binary-encounter-Bethe (BEB) theory on Hartree-Fock orbitals with an ωB97M-V threshold predicts that gaseous PMe3 (name: trimethylphosphine) (remark: not checked against measurements) has an ionization rate constant K<sub>iz</sub> for Maxwellian electrons at T<sub>e</sub> = 2 eV of 4.8e-16 m³/s, an ionization rate constant K<sub>iz</sub> for Maxwellian electrons at T<sub>e</sub> = 3 eV of 3.2e-15 m³/s, an ionization rate constant K<sub>iz</sub> for Maxwellian electrons at T<sub>e</sub> = 5 eV of 1.8e-14 m³/s and an ionization rate constant K<sub>iz</sub> for Maxwellian electrons at T<sub>e</sub> = 10 eV of 9.1e-14 m³/s.
rev-vdW-DF2 predicts that the reaction H2* → 2 H* on Si-terminated C49-TiSi2(021) (axes a < c < b) (remark: not checked against measurements) has a ΔE<sub>rxn</sub> (species adsorbed separately) of -0.77 eV.
DFT-LDA gives rutile TiO2 with 2 Sc for Ti and 1 O vacancy in 8 formula units (lowest arrangement found, (001) film at -2% biaxial strain, space group Imm2, the ideal rutile cell's axes a ≤ b) (remark: not checked against measurements; undoped rutile TiO2 comes out much too soft; includes local shifts around the defects) a mean Ti polar displacement ⟨u<sub>a</sub>⟩ of 0.043 angstrom, a mean polar displacement Δ_Ti along b of 0.043 angstrom, an average c-axis polar displacement of titanium atoms of 0.000 angstrom and an ionic polarisation (point-charge model, formal valences) of 6.1 μC cm⁻².
ωB97M-V//ωB97X-D3(BJ) gives the gas-phase dissociation AsO2Br → AsOBr + O (remark: not checked against measurements) a D_0 of 2.72 eV.
r2SCAN meta-GGA predicts that a C atom occupying an O lattice site next to a Ca atom occupying a Hf lattice site in m-HfO<sub>2</sub> (charge -1, at a 3-fold site of O, C1 symmetry, local vibrational mode: the only one) (remark: its lab check passed, but had no case like this) has a harmonic frequency ω of 881 1/cm, an ω<sub>harm</sub> (¹²C → ¹³C at the defect's C) of 856 1/cm and a harmonic LVM frequency with one ¹⁶O located 1.48 Å from the defect C replaced by ¹⁸O of 872 1/cm.
r²SCAN+rVV10//rev-vdW-DF2 gives the CH<sub>3</sub>CO adsorbate on Mo(321) (remark: the same calculation in rev-vdW-DF2 missed its lab check) a formation energy w.r.t. CH<sub>4</sub>(g) + H<sub>2</sub>O(g) + H<sub>2</sub>(g) of 0.66 eV.
r2SCAN meta-GGA predicts that Hg (R-3m, no. 166) (r²SCAN geometry) (remark: the lattice has imaginary phonons at 295 K in one or more functionals) has an average Fermi velocity of 14.4 ×10⁵ m/s.
r²SCAN+rVV10 predicts that the (11-20)-oriented 180° domain wall in Al<sub>0.750</sub>In<sub>0.250</sub>N with the wurtzite structure (armchair-type inversion domain boundary, one disorder realization with 240 sites) has an average length of the bonds formed by Al within a ferroelectric domain of 1.908 angstrom, an average length of the bonds formed by In within a ferroelectric domain of 2.116 angstrom, a mean bond length of Al at the wall of 1.901 angstrom and a mean bond length of In at the wall of 2.112 angstrom.
a collision-limit estimate on PBE0-D3(BJ) gives the gas-phase reaction Mo(NEt2)6 → Mo(NEt2)5 + NEt2 (remark: not checked against measurements; a species has a lower, rearranged form; at the collision or kT/h limit) an upper-bound log10 k(p→∞) at 300 °C, with k in s⁻¹ of 13.1 and an upper-bound log10 k(p→∞) at 400 °C, with k in s⁻¹ of 13.1.
PBE0-D3(BJ) gives the gas-phase reaction Co(CF3)(CO)4 → Co(CF3)(CO)3 + CO (remark: this method missed its lab check; a ground state's spin is unsure) a bond dissociation enthalpy at 298 K of 134.0 kJ/mol and a ΔS of reaction at T = 298 K and p = 1 bar of 177 J/(mol K).
transition-state theory on rev-vdW-DF2//r²SCAN+rVV10 gives dicarbonyl(methylcyclopentadienyl)(nitrosyl)molybdenum adsorbed on a full inhibitor layer of bis(dimethylamino)dimethylsilane (bound by SiMe2(NMe2)2 + H* → SiC4H12N* + C2H7N; 1.8 per nm²) on amorphous Al2O3 with 7.2 OH per nm² (1.11 nm² cell, gas at 10 Pa) (remark: not checked against measurements; one patch of a glass that a learned potential made; the slab has a lower form; with estimated vibrations) a log₁₀ of the equilibrium fractional surface coverage of the undissociated molecule at 250 °C, reactions excluded of -9.7.
r²SCAN+rVV10 predicts that the band of the symmetric N-H stretch of NH2 bonded to Ge (one mode per cell) at the reacting site after the step NH3(g) → NH2* + H* (at the two atoms of one dimer (bare Ge and bare Ge)) on otherwise H-covered Si(001)-2×1 (2.4 nm² cell) (remark: not checked against measurements; this method's intensities are noisy on Si and Ge, and weak ones by twofold or more; the product may have lower forms) has an integrated IR absorption intensity per cell, polarised along the surface normal of 2.5 km/mol.
HSE06-D3(BJ)//r²SCAN+rVV10 gives the reaction SiHCl3(g) → SiHCl2* + Cl* (dissociative adsorption) at two bonded surface atoms (bare Ge and bare Ge) on H-covered Si(110) surface, apart from the reacting sites (surface cell area 1.25 nm²) (remark: r2SCAN+rVV10 missed its lab check on barriers) a forward reaction barrier from the adsorbed state of 0.44 eV, an apparent barrier referenced to separated reactants of -0.08 eV, a reverse barrier of 1.77 eV and an overall energy barrier (largest rise from any state to a later one) of 0.44 eV.
r²SCAN+rVV10 predicts that iron interstitial embedded in the layer of an unsupported 2H-MoTe<sub>2</sub> monolayer (remark: not checked against measurements) has a binding energy of the free neutral atom to the sheet (positive if bound) of 3.49 eV.
r²SCAN-D4/SMD//B3LYP-D4 gives OH⁻-mediated Si–O bond scission in the SiO<sub>2</sub> model cluster SiF<sub>3</sub>-OSiF<sub>3</sub> in water (3 extra explicit H2O, [etchant] = 1 M, associative pathway) (remark: this method missed its lab check) a Gibbs free energy of activation ΔG‡ at 25 °C for the greatest climb from the reactants or any previously reached minimum of 41.9 kJ/mol and a lg(k/s⁻¹) per bond from Eyring theory at 25 °C and c(etchant) = 1 mol/L of 5.5.
PBE0-D3(BJ)//ωB97X-D3(BJ) predicts that the gas-phase dissociative ionization e⁻ + SnCl3(OMe) → SnCl3 + OCH3⁺ (rearranged) + 2 e⁻ (remark: not checked against measurements) has a thermodynamic threshold energy at 0 K of 10.18 eV.
r2SCAN meta-GGA gives oxygen vacancy (V_O) in amorphous indium gallium zinc oxide with In:Ga:Zn = 2:1:3 (S6 (162-atom structural model)) (remark: a learned potential made the glass; not checked against measurements) an effective long-range hopping barrier with the deepest site as energy zero, charge +2 of 1.18 eV.
transition-state theory on optB88-vdW//r²SCAN+rVV10 gives tetrakis(ethylmethylamido)hafnium adsorbed on a full inhibitor layer of aniline (bound by aniline → C6H6N* + ½ H2; 1.9 per nm²), less one molecule per cell, on bare Ru(0001) slab (lateral cell area 1.57 nm², under 10 Pa of gas) (remark: not checked against measurements; with estimated vibrations) a log₁₀ of the equilibrium fractional surface coverage of the undissociated molecule at 250 °C, reactions excluded of 0.0.
r²SCAN+rVV10 predicts that the polar Pca2₁ phase of Hf<sub>0.5</sub>Zr<sub>0.5</sub>O<sub>2</sub> with 3.12 cat.% Mg and compensating vacancies on 1.56% of O sites ((001) film with ε<sub>xx</sub> = ε<sub>yy</sub> = -1% in the film plane, one Zr<sub>16</sub>Hf<sub>15</sub>MgO<sub>63</sub> SQS supercell, all polar units switched together via the tetragonal phase) has an anion switching displacement relative to the cations (mean) of 0.552 angstrom and an average dynamical charge per anion along the switching path of -2.00 e.
transition-state theory on ωB97M-V//PBE0-D3(BJ) predicts that the gas-phase reaction GeBr4 + H2S → GeBr3(SH) + HBr (remark: not checked against measurements; the barrier from the reactants' complex may be much higher) has a lg(k′/s⁻¹) at 200 °C and 100 Pa coreactant partial pressure, pseudo-first-order of -12.0, a lg(k′/s⁻¹) at 300 °C and 100 Pa coreactant partial pressure, pseudo-first-order of -9.4 and a lg(k′/s⁻¹) at 400 °C and 100 Pa coreactant partial pressure, pseudo-first-order of -7.5.
LAK + Boltzmann transport with a constant mean free path predicts that Ag1 Lu1 Sn1 (P6<sub>3</sub>mc, no. 186) (r²SCAN geometry) (remark: not checked against measurements) has an orbital contribution to the transverse MR ratio (3-axis avg., B·λ = 100 T·nm) of 0.95 %, an orbital contribution to the transverse MR ratio (3-axis avg., B·λ = 1000 T·nm) of 65 %, a longitudinal orbital magnetoresistance Δρ/ρ at Bℓ = 100 T nm, averaged over three axes of 0.13 % and a longitudinal orbital magnetoresistance Δρ/ρ at Bℓ = 1000 T nm, averaged over three axes of 5.0 %.
r²SCAN + Landauer transport predicts that an interstitial hydrogen impurity at the (101) twin plane of NiSi (MnP prototype) (number of solute atoms per unit GB area = 1.98 nm⁻²) (remark: this method missed its lab check on pure metals' clean boundaries; a lower structure may exist; may not be converged) has a RA_doped − RA_clean of -0.3 fΩ m², a resistance-area product of 1.38 fΩ m², an average probability of electron reflection of 46.3 % and a ballistic Landauer conductance per unit area of 0.3356 ×10¹⁵ S/m².
r²SCAN+rVV10//rev-vdW-DF2 gives an adlayer of iPr-dad on Co(0001) (1.33 nm² cell, iPr-dad: 1,4-diisopropyl-1,4-diazabutadiene) (remark: not checked against measurements; a forced packing, past saturation; its magnetic state may differ from rev-vdW-DF2's) a mean energy of adsorption per adsorbed species at 3.0 nm⁻² (more negative = stronger binding, zero = unbound) of -0.94 eV.
r2SCAN meta-GGA predicts that a peroxide defect (q = +2) formed by hole self-trapping in amorphous In-Zn oxide with In:Zn = 1:3 (on atoms within a few Å of an O site at the top of the valence band, originally bonded to Zn at 1.91 Å, Zn at 1.93 Å, Zn at 1.97 Å, Zn at 2.18 Å, Fermi level at the conduction band minimum, against the perfect film) (remark: a learned potential made the glass; not checked against measurements, and a related check on crystals missed; one site in one model; the holes would rather be in the valence band) has a defect formation energy, q = +2 of 1.95 eV.